Computed values

compound & case & theory & remark & binding energy per atom relative to isolated adatoms (positive = bound) [eV] & E_(N−1) + E$_1$ − E$_N$ (adsorbed clusters and isolated adatom) [eV] \\
\hline
Pd5 supported on trimethylsilylated α-cristobalite SiO$_2$(101) with OSiMe3 and OH surface densities of 2.4 and 2.4 nm⁻², respectively & lowest form found, unreacted with the surface & r²SCAN+rVV10 & this method missed its lab check; may include a change of the surface itself; an atom lies within the surface; rests on an intact structure that is metastable against reacting with the surface & 0.66 & 0.92 \\